MnPS₃ (C2/m)
functional: a test of r²SCAN+rVV10's magnetic order (no splitting calculated)
average altermagnetic spin splitting (HSE06): 0.000 eV

MnO (P4₂/mnm)
functional: a test of r²SCAN's magnetic order (no splitting calculated)
average altermagnetic spin splitting (HSE06): 0.000 eV